First-principles data

BGa3N4 (space group Cm) by r2SCAN meta-GGA => mean Bader charge (Ga) 1.65 e, mean Bader charge (B) 2.13 e, mean Bader charge (N) -1.77 e